First-principles data

We ran PBE on FeMn2Ni (P4/mmm) (remark: not the ground state; doubtful) and found that its total magnetic moment per atom is 0.56 μ_B/atom.

When YFe2 (P63/mmc) is calculated with LAK, the total magnetic moment per atom is 1.14 μ_B/atom. Measurements on YFe2 (cubic, Fd-3m) find a saturation moment per atom of 0.967 μB (magnetization).

We ran HSE06 on brucite-type H2CoO2 and found that its total magnetic moment per atom is 0.60 μ_B/atom.

When AgCuO4 (Imma) (-1% uniaxial strain along [010]) is calculated with PBE, the total magnetic moment per atom is 0.02 μ_B/atom.

We ran r²SCAN on Li2CdCrF7 (Ima2) and found that its total magnetic moment per atom is 0.27 μ_B/atom.

We ran PBE on TiSnS3Se (P3m1) (remark: doubtful: the smearing may have much effect on the result) and found that its total magnetic moment per atom is 0.00 μ_B/atom.

We ran PBE on MnFe3 (R-3m) and found that its total magnetic moment per atom is 1.76 μ_B/atom.

When cesium nickel chloride (R-3m) is calculated with LDA, the total magnetic moment per atom is 0.13 μ_B/atom.